DFT results

With r2SCAN, we obtain for Pb_Si at the 90° Shockley partial in silicon (Si) (space group No. 227) (Burgers vector 1/6⟨112⟩, line along ⟨110⟩, glide plane (111), core structure: glide set, with the double-period reconstruction, one defect per 15.4 Å of line) (remark: this method missed its lab check) a binding energy to the dislocation (positive = attractive) at a Fermi level 0.07 eV above the VBM of 0.62 eV and a binding energy to the dislocation (positive = attractive) at a Fermi level 0.59 eV above the VBM of 0.62 eV.